Crystal & Space group & System & Method & Remark & Average DOS within approximately ±0.4 eV of the Fermi level [states/eV per atom] \\
\hline
Mo₂NbS₈W & P3m1 & Sb on the Mo site (SbMo) (site 2 of 2), site fraction 1/6 & PBE+D3(BJ) & - & 0.269 \\
Ag3Zn7 & P3m1 & Sn substituting for Zn (site 6 of 7), 14.3% Sn & r2SCAN+D3(BJ) & doubtful & 0.260 \\